Task: estimate the HISS result for V_O defect in amorphous InGaZnO₄ generated with a cooling rate of 270 K/ps (remark: a learned potential made the glass; not checked against measurements).
Answer: σ(Em,min) over sites, single vacancy hop, q = +2 0.35 eV